Relaxed structures from a DFT study of a Si vacancy near the interface of HfO2/SiO2 on Si0.75Ge0.25(001) strained to Si

They can include metastable forms and reference structures, such as a clean host or a free molecule. Learned potentials proposed many of the starting structures, and made any amorphous part.

A periodic cell (Ge22H4Hf33O130Si99, charge -1, net moment 1 μB), relaxed in r2SCAN:
288
Lattice="10.8885 0 0 0 10.8885 0 1.0626 -0.3853 38.1647" pbc="T T T"
O 2.775 2.744 0.074
O 8.24 8.117 0.117
Si 3.99 3.829 0.24
Si 9.416 9.24 0.214
Si 1.532 1.722 0.333
Si 1.934 7.027 0.303
Si 3.996 9.364 0.308
Si 7.14 6.956 0.402
Si 7.437 1.768 0.499
Si 9.068 3.538 0.502
Si 0.168 8.095 1.514
Ge 2.746 0.027 1.564
Si 5.602 2.729 1.62
Ge 5.513 8.14 1.643
Si 8.437 0.013 1.651
Ge 8.22 5.357 1.742
Si 2.993 5.47 1.651
Ge 10.881 2.714 1.774
Si 4.211 1.344 2.96
Ge 1.474 4.177 3.014
Si 9.72 6.754 2.978
Si 1.431 9.488 2.988
Ge 6.937 9.577 2.989
Si 6.829 4.056 3.147
Si 4.248 6.771 3.129
Si 9.679 1.262 3.194
Si 5.52 0.003 4.393
Ge 2.842 2.699 4.379
Ge 8.309 8.115 4.371
Si 2.817 8.162 4.391
Si 8.248 2.678 4.452
Si 5.553 5.427 4.533
Si 10.993 5.468 4.452
Si 0.16 10.802 4.492
Si 1.491 1.33 5.824
Si 6.87 1.331 5.784
Si 4.159 4.063 5.816
Si 9.631 4.063 5.806
Si 1.459 6.818 5.778
Si 6.936 6.788 5.845
Si 4.184 9.516 5.791
Si 9.64 9.477 5.8
Si 2.858 0.004 7.197
Ge 8.243 -0.05 7.162
Ge 5.496 2.668 7.191
Si 10.992 2.689 7.178
Ge 2.787 5.436 7.181
Si 8.295 5.433 7.204
Ge 10.96 8.107 7.209
Si 5.547 8.156 7.185
Si 9.632 1.317 8.539
Si 4.164 1.322 8.646
Si 1.42 4.064 8.578
Ge 6.89 4.07 8.579
Si 4.19 6.786 8.553
Si 9.598 6.77 8.641
Ge 1.456 9.537 8.585
Si 6.89 9.488 8.597
Si 5.499 5.443 9.944
Si 5.573 -0.032 9.985
Si 10.912 -0.036 9.962
Ge 8.262 2.626 9.965
Si 2.796 2.749 9.956
Si 10.951 5.391 9.978
Ge 2.838 8.129 9.989
Si 8.228 8.148 10.004
Si 1.382 1.368 11.227
Si 9.535 4.083 11.319
Si 6.881 6.732 11.318
Si 1.394 6.782 11.344
Si 4.25 9.492 11.348
Si 6.878 1.307 11.432
Si 4.196 4.077 11.36
Si 9.557 9.532 11.428
Ge 2.843 0.073 12.547
Ge 10.837 2.632 12.653
Si 5.688 2.842 12.737
Ge 7.948 5.15 12.744
Si 2.808 5.481 12.677
Si 10.905 8.108 12.742
Ge 5.567 8.07 12.796
Si 8.196 -0.032 12.918
Ge 1.429 4.036 13.913
Si 1.469 9.57 13.903
Si 4.271 1.354 14.009
Si 9.474 6.669 13.993
Si 4.101 6.761 14.198
Si 9.473 1.428 14.299
Ge 6.913 9.401 14.412
O 4.935 5.599 15.059
Si 2.608 2.478 15.186
Si 10.794 5.223 15.23
Si 3.143 8.714 15.343
Si 11.306 0.227 15.357
Si 4.929 10.391 15.369
O 7.112 4.007 15.556
O 1.526 1.374 15.748
Si 8.187 7.699 15.691
Si 8.491 3.112 15.846
O 9.774 4.138 15.983
Si 6.17 5.264 16.059
O 7.062 6.61 16.187
H 0.685 5.965 16.253
O 3.127 3.28 16.512
H 5.13 -0.074 16.79
O 2.407 8.637 16.846
O 11.14 10.298 16.785
O 8.964 8.04 17.124
Si 1.261 9.409 17.707
Si 2.735 3.438 18.063
Si 8.082 2.699 18.15
O 1.228 4.064 18.238
Si 5.564 4.62 18.236
O 10.114 5.919 18.244
Si 9.83 7.508 18.39
O 6.63 3.399 18.471
O 11.227 8.318 18.476
O 3.994 4.315 18.631
O 2.816 1.99 18.768
O 9.445 3.41 18.778
O 2.025 10.332 18.805
O 7.821 1.287 18.912
Si 10.664 4.513 18.852
O 6.072 5.641 19.421
Si 2.159 0.819 19.645
O 9.033 7.745 19.824
O 0.655 1.337 20.022
O 6.808 10.034 20.091
Si 7.683 0.512 20.323
O 10.901 4.772 20.428
O 9.249 0.221 20.697
Si 6.477 5.194 20.928
O 3.014 0.593 20.998
Si 10.518 1.049 21.21
O 7.922 4.552 21.246
Si 9.262 7.997 21.407
Hf 6.095 8.778 21.409
O 5.357 4.169 21.552
O 7.123 1.244 21.659
O 6.456 6.652 21.671
O 3.325 5.762 21.805
O 10.421 8.967 21.788
Hf 9.811 4.475 21.972
O 4.245 8.228 22.049
O 10.141 2.424 22.065
O 7.916 8.566 22.232
O 2.911 3.155 22.291
Si 3.963 4.365 22.317
O 9.408 6.587 22.26
O 1.638 7.715 22.283
O 11.231 0.308 22.47
Si 3.095 7.188 22.514
O 5.514 10.253 22.67
Hf 3.186 1.047 22.903
O 11.367 4.834 23.31
Hf 0.788 9.243 23.272
O 2.688 9.959 23.423
Hf 7.646 6.619 23.482
Hf 6.655 0.87 23.575
O 4.96 1.936 23.671
O 1.672 1.846 23.906
O 3.92 4.585 23.984
O 6.536 4.99 23.974
Hf 10.518 1.554 24.094
O 8.479 1.975 24.108
O 8.931 4.859 24.107
O 3.416 7.196 24.19
O 5.952 7.599 24.213
Hf 4.536 9.194 24.24
Hf 1.922 3.851 24.328
O 11.537 7.834 24.803
Hf 10.492 6.043 24.881
O 8.79 7.448 24.941
O 10.705 10.61 24.861
O 6.293 10.175 24.984
Hf 5.103 5.915 25.134
O 3.776 0.35 25.202
Hf 7.572 3.595 25.154
O 11.055 3.08 25.405
O 6.64 1.68 25.634
O 1.44 5.488 25.628
Hf 4.602 2.192 25.827
O 2.785 3.024 26.052
O 5.652 4.007 26.087
Hf 2.228 7.326 26.153
O 3.781 8.786 26.151
O 6.754 6.275 26.479
O 8.669 9.763 26.649
O 3.822 6.024 26.655
O 9.846 5.995 26.758
Hf 6.894 -0.232 26.85
Hf 8.354 7.582 26.928
Hf 10.587 10.421 26.92
O 1.513 0.779 26.985
O 1.343 9.123 27.009
Hf 3.085 10.482 27.036
O 8.05 3.753 27.052
O 9.972 1.449 27.165
Hf 0.992 2.717 27.297
O 4.748 0.914 27.482
O 6.534 8.851 27.686
Hf 6.559 4.912 28.036
O 2.012 6.916 28.216
O 10.025 7.942 28.168
O 7.307 1.136 28.305
O 10.436 3.907 28.346
Hf 8.924 2.486 28.516
O 2.279 3.797 28.464
O 4.945 3.693 28.617
Hf 3.436 5.469 28.642
O 8.074 6.165 28.696
Hf 10.004 5.847 28.896
O 5.272 6.405 28.989
O 2.826 9.728 29.009
O 10.671 10.333 29.003
Hf 0.884 8.506 29.12
Hf 5.635 1.877 29.336
O 0.955 1.865 29.484
O 7.337 3.451 29.542
Hf 5.79 8.351 29.514
O 5.45 10.512 29.814
O 3.758 1.518 30.023
Hf 2.383 2.972 30.34
O 11.117 6.927 30.255
O 9.31 1.867 30.412
O 2.935 5.114 30.523
O 7.403 8.206 30.491
Hf 10.929 0.483 30.721
Hf 3.645 10.377 30.667
O 9.562 4.658 30.878
O 4.44 8.485 31.032
O 0.94 9.355 31.029
O 5.872 2.5 31.382
Hf 7.954 3.232 31.535
O 1.971 0.852 31.733
O 1.074 3.685 31.794
Si 10.594 4.497 32.103
Si 7.728 8.39 32.064
O 3.52 3.374 32.207
O 7.083 4.914 32.203
O 9.188 7.822 32.32
Hf 11.18 7.866 32.289
O 9.903 0.078 32.411
O 2.407 7.211 32.398
O 7.485 9.936 32.443
Hf 2.532 5.179 32.599
Si 4.849 2.594 32.655
O 7.829 1.688 32.757
O 11.249 5.809 32.767
O 3.221 9.83 32.846
O 6.519 7.575 32.879
O 4.273 1.106 33.012
Si 8.429 0.229 33.057
Si 2.757 0.469 33.13
O 4.731 5.936 33.064
Hf 4.064 7.946 33.104
O 9.763 3.579 33.195
Si 6.381 5.924 33.215
O 5.434 3.309 34
O 11.175 8.714 34.082
O 1.914 0.77 34.435
O 2.451 5.175 34.557
O 7.175 5.817 34.633
O 8.268 0.046 34.679
Si 9.968 3.417 34.864
O 3.421 7.581 34.956
O 11.496 2.87 35.195
O 8.773 2.484 35.386
O 9.621 4.893 35.405
O 9.242 7.442 35.377
O 3.472 2.51 35.463
Si 5.098 2.771 35.526
Si 10.738 8.116 35.513
O 6.181 1.537 35.631
Si 1.937 1.938 35.574
Si 8.468 6.037 35.607
Si 2.436 6.423 35.586
Si 7.794 1.214 35.694
O 11.813 6.955 35.839
O 5.413 3.743 36.795
O 10.78 9.167 36.779
O 1.818 1.239 37.026
O 2.813 5.836 37.055
O 7.833 5.954 37.095
O 8.098 0.745 37.196
H 10.619 3.571 37.338
H 5.713 9.558 37.267
O 3.94 7.889 37.982

A periodic cell (Ge22H4Hf33O130Si99, charge -2), relaxed in r2SCAN:
288
Lattice="10.8885 0 0 0 10.8885 0 1.0626 -0.3853 38.1647" pbc="T T T"
O 2.821 2.726 0.037
O 8.291 8.096 0.089
Si 4.024 3.823 0.231
Si 9.453 9.235 0.212
Si 1.575 1.711 0.325
Si 1.973 7.021 0.304
Si 4.045 9.346 0.287
Si 7.183 6.948 0.402
Si 7.474 1.76 0.493
Si 9.113 3.525 0.486
Ge 2.799 0.014 1.541
Si 0.214 8.094 1.505
Si 8.477 0.005 1.641
Si 5.644 2.724 1.606
Si 3.036 5.46 1.643
Ge 5.562 8.136 1.634
Ge 8.275 5.348 1.725
Ge 10.93 2.708 1.76
Si 4.262 1.329 2.945
Ge 1.526 4.161 3.007
Si 9.776 6.742 2.966
Si 1.491 9.477 2.974
Ge 6.991 9.565 2.983
Si 6.888 4.042 3.126
Si 4.308 6.756 3.114
Si 9.736 1.248 3.175
Si 5.577 -0.009 4.382
Ge 2.9 2.684 4.369
Si 8.308 2.662 4.429
Si 0.162 5.455 4.441
Si 2.88 8.148 4.372
Ge 8.37 8.105 4.359
Si 5.623 5.413 4.512
Si 0.222 10.793 4.471
Si 1.548 1.314 5.81
Si 6.941 1.314 5.764
Si 4.234 4.05 5.791
Si 9.687 4.045 5.787
Si 1.533 6.799 5.758
Si 7.005 6.77 5.83
Si 4.249 9.493 5.777
Si 9.708 9.467 5.782
Ge 8.311 -0.066 7.148
Si 2.924 -0.015 7.173
Ge 5.575 2.659 7.162
Si 11.05 2.677 7.16
Ge 2.874 5.424 7.16
Si 8.364 5.418 7.191
Si 5.616 8.128 7.172
Ge 11.034 8.09 7.176
Si 9.683 1.316 8.529
Si 1.508 4.045 8.539
Si 4.247 1.304 8.602
Ge 6.945 4.07 8.568
Si 9.692 6.749 8.615
Si 4.272 6.76 8.562
Ge 1.532 9.507 8.557
Si 6.965 9.453 8.577
Si 10.979 -0.065 9.91
Si 5.658 -0.042 9.939
Si 2.897 2.737 9.906
Si 11.081 5.394 9.943
Ge 8.312 2.641 9.958
Si 5.552 5.399 9.98
Ge 2.925 8.118 9.982
Si 8.306 8.096 9.979
Si 1.511 1.312 11.127
Si 9.666 4.09 11.254
Si 6.988 6.668 11.328
Si 4.351 9.488 11.321
Si 6.887 1.335 11.398
Si 4.266 3.991 11.402
Si 1.525 6.755 11.365
Si 9.637 9.496 11.372
Ge 2.923 0.055 12.529
Ge 10.986 2.588 12.501
Si 2.92 5.44 12.744
Si 11.023 8.119 12.713
Si 8.279 0.004 12.772
Si 5.769 2.826 12.831
Ge 8.187 5.179 12.781
Ge 5.694 8.086 12.752
Ge 1.381 4.04 13.908
Si 1.552 9.571 13.873
Si 4.268 1.381 13.993
Si 9.605 6.772 14.005
Si 9.542 1.494 14.085
Si 4.332 6.723 14.205
Ge 6.998 9.536 14.314
Si 2.586 2.509 15.197
Si 8.474 3.486 15.216
Si 10.46 4.96 15.159
Si 0.431 0.245 15.287
Si 3.236 8.695 15.305
Si 4.981 10.422 15.322
O 7.042 4.343 15.478
Si 6.048 5.638 15.592
Si 8.247 7.871 15.596
O 1.525 1.38 15.751
O 6.997 6.895 15.987
H 11.147 5.319 16.414
O 8.333 2.534 16.615
O 3.049 3.317 16.557
O 11.16 10.284 16.715
H 5.213 -0.085 16.752
O 2.455 8.645 16.806
O 5.169 5.389 16.955
O 8.932 8.105 17.11
Si 1.272 9.39 17.637
Si 7.973 2.795 18.15
Si 2.631 3.394 18.103
O 6.535 3.536 18.302
O 1.135 4.031 18.317
Si 5.354 4.64 18.345
O 10.053 5.971 18.287
Si 9.796 7.565 18.359
O 11.226 8.31 18.415
O 2.698 1.909 18.723
O 9.315 3.523 18.77
O 3.865 4.183 18.833
O 1.985 10.269 18.815
Si 10.581 4.557 18.875
O 7.681 1.444 19.001
O 5.925 5.634 19.51
Si 2.075 0.762 19.634
O 9.001 7.826 19.807
O 0.57 1.278 20.022
O 6.71 10.109 20.114
Si 7.585 0.588 20.351
O 10.822 4.799 20.457
O 9.144 0.25 20.715
O 2.929 0.594 21.008
Si 6.402 5.205 20.988
Si 10.437 1.048 21.218
O 7.851 4.561 21.274
Si 9.206 8.025 21.394
Hf 6.036 8.813 21.407
O 5.311 4.161 21.63
O 7.044 1.296 21.708
O 6.398 6.674 21.711
O 3.283 5.778 21.827
O 10.368 8.98 21.811
Hf 9.742 4.487 21.99
O 10.086 2.435 22.07
O 4.196 8.249 22.077
O 9.336 6.61 22.25
O 7.857 8.596 22.222
O 2.845 3.171 22.32
Si 3.902 4.377 22.348
O 1.588 7.727 22.305
O 11.145 0.314 22.489
Si 3.047 7.204 22.532
O 5.458 10.274 22.689
Hf 3.132 1.055 22.901
O 11.31 4.845 23.328
Hf 0.733 9.256 23.289
O 2.632 9.977 23.441
Hf 7.598 6.65 23.496
Hf 6.598 0.888 23.604
O 4.899 1.951 23.697
O 1.618 1.843 23.917
O 3.859 4.601 24.013
O 6.49 5.014 23.99
Hf 10.464 1.561 24.103
O 8.43 1.998 24.129
O 8.88 4.887 24.126
O 3.369 7.211 24.209
O 5.906 7.619 24.245
Hf 1.863 3.852 24.339
Hf 4.487 9.208 24.256
O 11.493 7.847 24.822
Hf 10.449 6.057 24.895
O 10.655 10.619 24.881
O 8.752 7.473 24.955
O 6.251 10.182 25.003
Hf 5.058 5.93 25.148
O 3.738 0.349 25.225
Hf 7.524 3.616 25.166
O 11.009 3.086 25.42
O 1.395 5.497 25.643
O 6.592 1.694 25.654
Hf 4.553 2.203 25.839
O 2.735 3.028 26.066
O 5.607 4.019 26.101
Hf 2.186 7.334 26.166
O 3.741 8.79 26.172
O 6.719 6.281 26.493
O 3.78 6.033 26.67
O 8.625 9.778 26.67
O 9.802 6.006 26.771
Hf 6.844 -0.224 26.867
Hf 8.313 7.596 26.941
Hf 10.546 10.427 26.934
O 1.474 0.783 27
O 1.304 9.13 27.025
O 8.013 3.763 27.062
Hf 3.048 10.487 27.052
O 9.939 1.456 27.182
Hf 0.956 2.722 27.308
O 4.716 0.918 27.497
O 6.498 8.85 27.695
Hf 6.524 4.92 28.049
O 1.974 6.923 28.23
O 9.987 7.954 28.179
O 7.277 1.145 28.317
O 10.402 3.917 28.354
Hf 8.891 2.497 28.525
O 2.245 3.805 28.473
O 4.911 3.698 28.631
Hf 3.399 5.478 28.652
O 8.037 6.173 28.712
Hf 9.967 5.855 28.905
O 5.238 6.408 29
O 2.791 9.732 29.025
O 10.637 10.34 29.019
Hf 0.849 8.514 29.132
Hf 5.607 1.886 29.342
O 0.93 1.872 29.493
Hf 5.767 8.35 29.525
O 7.308 3.463 29.552
O 5.426 10.509 29.818
O 3.732 1.517 30.03
Hf 2.363 2.975 30.346
O 11.086 6.931 30.261
O 9.285 1.876 30.419
O 2.911 5.116 30.533
O 7.382 8.207 30.499
Hf 10.907 0.489 30.731
Hf 3.624 10.377 30.676
O 9.541 4.663 30.883
O 4.416 8.483 31.036
O 0.912 9.358 31.039
O 5.851 2.503 31.383
Hf 7.932 3.236 31.544
O 1.951 0.85 31.738
O 1.054 3.683 31.799
Si 10.574 4.496 32.106
Si 7.709 8.393 32.071
O 3.5 3.373 32.214
O 7.066 4.922 32.203
O 9.169 7.828 32.328
Hf 11.162 7.865 32.298
O 9.881 0.086 32.416
O 2.389 7.208 32.403
O 7.464 9.941 32.441
Hf 2.511 5.177 32.609
Si 4.831 2.593 32.659
O 7.801 1.689 32.76
O 11.231 5.806 32.771
O 3.203 9.828 32.847
O 6.5 7.58 32.886
O 4.259 1.101 33.003
Si 8.406 0.233 33.061
Si 2.742 0.467 33.133
O 4.719 5.937 33.072
Hf 4.047 7.943 33.112
O 9.745 3.574 33.194
Si 6.368 5.928 33.224
O 5.432 3.305 33.994
O 11.172 8.716 34.082
O 1.906 0.767 34.439
O 2.443 5.173 34.561
O 7.173 5.821 34.633
O 8.252 0.042 34.678
Si 9.963 3.413 34.866
O 3.408 7.581 34.958
O 11.495 2.867 35.18
O 3.471 2.517 35.444
O 8.767 2.479 35.38
O 9.62 4.893 35.394
O 9.242 7.444 35.366
Si 5.099 2.773 35.526
Si 10.737 8.117 35.517
O 6.176 1.534 35.629
Si 1.939 1.94 35.576
Si 8.47 6.039 35.608
Si 2.429 6.419 35.596
Si 7.789 1.21 35.701
O 11.805 6.946 35.833
O 5.429 3.755 36.778
O 10.799 9.174 36.769
O 1.837 1.238 37.022
O 2.817 5.831 37.055
O 7.845 5.952 37.094
O 8.11 0.736 37.192
H 5.757 9.528 37.236
H 10.654 3.549 37.314
O 3.994 7.864 37.959

A periodic cell (Ge22H4Hf33O130Si99, charge -2), relaxed in r2SCAN:
288
Lattice="10.8885 0 0 0 10.8885 0 1.0626 -0.3853 38.1647" pbc="T T T"
O 2.781 2.769 0.046
O 8.247 8.141 0.086
Si 3.996 3.853 0.231
Si 9.423 9.265 0.205
Si 1.543 1.745 0.33
Si 1.939 7.05 0.305
Si 4 9.386 0.283
Si 7.149 6.983 0.393
Si 7.444 1.79 0.496
Si 9.076 3.561 0.486
Ge 2.759 0.051 1.547
Si 0.175 8.123 1.504
Si 8.448 0.038 1.643
Si 5.609 2.754 1.605
Si 3.005 5.495 1.643
Ge 5.521 8.173 1.621
Ge 8.235 5.386 1.722
Ge 10.891 2.746 1.76
Si 4.22 1.37 2.947
Ge 1.485 4.204 3.005
Si 9.73 6.781 2.967
Si 1.444 9.517 2.972
Ge 6.945 9.603 2.976
Si 6.842 4.085 3.122
Si 4.264 6.804 3.11
Si 9.692 1.292 3.179
Si 5.532 0.033 4.379
Ge 2.853 2.726 4.367
Si 8.259 2.711 4.43
Si 11.006 5.498 4.441
Ge 8.319 8.143 4.356
Si 2.83 8.192 4.373
Si 5.572 5.459 4.505
Si 0.175 10.834 4.472
Si 1.499 1.36 5.81
Si 6.882 1.369 5.761
Si 4.176 4.105 5.786
Si 9.641 4.092 5.789
Si 6.949 6.811 5.827
Si 1.474 6.853 5.761
Si 4.197 9.542 5.776
Si 9.649 9.515 5.776
Ge 8.258 -0.007 7.136
Si 2.871 0.036 7.177
Ge 5.513 2.717 7.16
Si 11 2.72 7.165
Ge 2.807 5.47 7.158
Si 8.309 5.46 7.189
Ge 10.968 8.145 7.18
Si 5.562 8.178 7.164
Si 9.633 1.357 8.534
Si 1.44 4.097 8.55
Si 4.215 6.805 8.541
Si 4.178 1.375 8.604
Ge 6.911 4.096 8.572
Si 9.613 6.807 8.615
Si 6.906 9.523 8.559
Ge 1.46 9.572 8.558
Si 5.604 0.036 9.918
Si 10.92 0 9.944
Si 2.822 2.795 9.932
Si 10.972 5.425 9.942
Si 5.521 5.459 9.941
Ge 2.845 8.159 9.948
Ge 8.262 2.651 9.984
Si 8.242 8.19 9.968
Si 1.391 1.419 11.194
Si 4.235 9.597 11.24
Si 9.543 4.152 11.293
Si 1.415 6.808 11.316
Si 6.911 6.776 11.285
Si 6.84 1.342 11.447
Si 4.255 4.052 11.363
Si 9.572 9.559 11.41
Ge 2.842 0.122 12.515
Ge 10.856 2.699 12.618
Si 2.848 5.493 12.617
Ge 5.545 8.192 12.639
Ge 7.979 5.215 12.747
Si 10.939 8.141 12.721
Si 5.756 2.892 12.83
Si 8.193 -0.016 12.899
Ge 1.487 4.066 13.89
Si 9.533 6.697 13.949
Si 1.494 9.605 13.854
Si 4.293 1.356 13.959
Si 4.158 6.856 14.038
Si 9.489 1.475 14.243
Ge 6.89 9.36 14.363
O 5.288 5.804 14.65
Si 2.644 2.479 15.16
Si 10.863 5.258 15.214
Si 0.425 0.267 15.296
Si 3.145 8.729 15.309
Si 4.932 10.394 15.333
O 7.288 4.186 15.586
Si 8.059 7.513 15.591
O 1.53 1.405 15.728
Si 6.531 5.646 15.684
Si 8.577 3.173 15.811
O 9.908 4.13 16.005
H 0.739 6.008 16.244
O 3.148 3.277 16.507
O 11.102 10.335 16.724
H 5.152 -0.069 16.753
O 2.356 8.65 16.802
O 5.703 5.613 17.103
O 8.702 7.793 17.146
Si 1.181 9.401 17.639
Si 8.068 2.715 18.103
Si 2.748 3.385 18.055
O 1.243 4.01 18.262
O 10.127 5.866 18.258
Si 9.727 7.43 18.345
O 11.079 8.318 18.34
O 6.63 3.468 18.367
Si 5.542 4.665 18.373
O 2.809 1.915 18.727
O 3.996 4.242 18.685
O 9.434 3.376 18.791
Si 10.671 4.459 18.849
O 1.914 10.28 18.811
O 7.749 1.329 18.915
Si 2.126 0.774 19.623
O 6.023 5.581 19.621
O 9.002 7.676 19.83
O 0.652 1.351 20.039
O 6.814 10.025 20.104
Si 7.666 0.524 20.31
O 10.899 4.722 20.435
O 9.237 0.238 20.675
O 2.984 0.559 20.986
Si 6.479 5.13 21.087
Si 10.51 1.042 21.213
O 7.93 4.491 21.348
Si 9.268 7.955 21.401
Hf 6.119 8.746 21.41
O 7.114 1.238 21.664
O 5.376 4.08 21.689
O 3.364 5.724 21.844
O 6.466 6.609 21.789
O 10.44 8.925 21.752
Hf 9.84 4.459 21.994
O 10.149 2.404 22.098
O 4.269 8.197 22.074
O 7.935 8.54 22.239
O 2.883 3.132 22.328
O 9.419 6.564 22.29
O 1.66 7.678 22.288
Si 3.958 4.319 22.382
O 11.208 0.274 22.471
Si 3.118 7.156 22.534
O 5.549 10.209 22.672
Hf 3.163 1.015 22.893
O 11.376 4.822 23.341
Hf 0.79 9.208 23.258
O 2.687 9.931 23.42
Hf 7.668 6.611 23.541
Hf 6.656 0.855 23.572
O 4.945 1.894 23.665
O 1.662 1.804 23.928
O 3.912 4.538 24.045
O 6.545 4.974 24.015
Hf 10.511 1.517 24.108
O 8.478 1.954 24.124
O 8.94 4.855 24.162
O 3.431 7.164 24.209
Hf 4.549 9.171 24.25
O 5.966 7.587 24.275
Hf 1.907 3.811 24.362
O 11.558 7.81 24.803
Hf 10.504 6.028 24.915
O 10.7 10.57 24.87
O 8.82 7.459 24.981
O 6.29 10.165 24.994
O 3.769 0.323 25.21
Hf 7.576 3.575 25.177
Hf 5.109 5.896 25.165
O 11.049 3.05 25.423
O 6.631 1.668 25.638
O 1.445 5.463 25.663
Hf 4.592 2.175 25.811
O 2.773 2.991 26.087
O 5.652 3.987 26.125
Hf 2.236 7.31 26.169
O 3.782 8.768 26.162
O 6.765 6.258 26.503
O 3.828 6.012 26.681
O 8.658 9.758 26.673
O 9.855 5.985 26.79
Hf 6.877 -0.24 26.86
Hf 10.582 10.399 26.93
O 1.503 0.755 26.999
Hf 8.354 7.58 26.959
O 1.341 9.103 27.019
Hf 3.085 10.469 27.037
O 8.055 3.741 27.073
O 9.967 1.428 27.178
Hf 0.99 2.695 27.321
O 4.75 0.907 27.485
O 6.529 8.837 27.696
Hf 6.561 4.899 28.059
O 2.017 6.907 28.233
O 10.023 7.942 28.186
O 7.304 1.126 28.316
O 10.434 3.889 28.363
Hf 8.924 2.469 28.526
O 2.272 3.792 28.482
O 4.937 3.701 28.658
Hf 3.441 5.456 28.663
O 8.077 6.154 28.721
Hf 10.006 5.831 28.912
O 5.276 6.399 29.009
O 2.825 9.717 29.017
O 10.673 10.323 29.017
Hf 0.889 8.496 29.13
Hf 5.629 1.869 29.338
O 0.957 1.853 29.493
Hf 5.787 8.345 29.523
O 7.338 3.438 29.552
O 5.447 10.506 29.822
O 3.753 1.508 30.027
O 11.121 6.917 30.265
O 9.313 1.858 30.424
Hf 2.383 2.964 30.352
O 2.929 5.109 30.541
O 7.406 8.211 30.493
Hf 10.931 0.472 30.731
Hf 3.64 10.369 30.673
O 9.564 4.651 30.883
O 4.436 8.478 31.039
O 0.947 9.346 31.038
O 5.871 2.49 31.385
Hf 7.953 3.223 31.543
O 1.973 0.844 31.739
O 1.072 3.672 31.806
Si 10.593 4.488 32.109
Si 7.73 8.383 32.066
O 3.519 3.365 32.215
O 7.08 4.909 32.197
O 9.189 7.812 32.32
Hf 11.183 7.857 32.295
O 9.902 0.069 32.419
O 2.406 7.202 32.406
O 7.486 9.927 32.454
Hf 2.53 5.17 32.613
Si 4.851 2.586 32.659
O 7.825 1.678 32.76
O 11.249 5.799 32.774
O 6.517 7.567 32.874
O 3.221 9.823 32.852
O 4.277 1.097 33.014
Si 8.428 0.222 33.066
Si 2.76 0.463 33.137
O 4.731 5.93 33.069
Hf 4.064 7.939 33.11
O 9.754 3.574 33.196
Si 6.381 5.917 33.214
O 5.441 3.308 33.995
O 11.178 8.721 34.075
O 1.915 0.768 34.438
O 2.453 5.176 34.568
O 7.181 5.815 34.626
O 8.265 0.045 34.686
Si 9.966 3.418 34.868
O 3.422 7.583 34.958
O 11.497 2.872 35.18
O 3.474 2.517 35.445
O 8.768 2.487 35.382
O 9.623 4.899 35.398
O 9.245 7.449 35.361
Si 5.1 2.778 35.525
Si 10.739 8.127 35.51
O 6.178 1.541 35.63
Si 1.94 1.944 35.572
Si 8.473 6.045 35.603
Si 2.434 6.428 35.594
Si 7.791 1.217 35.699
O 11.811 6.961 35.83
O 5.418 3.764 36.778
O 10.788 9.186 36.762
O 1.823 1.251 37.022
O 2.809 5.847 37.061
O 7.835 5.972 37.086
O 8.101 0.752 37.196
H 5.704 9.573 37.23
H 10.622 3.58 37.315
O 3.943 7.907 37.961
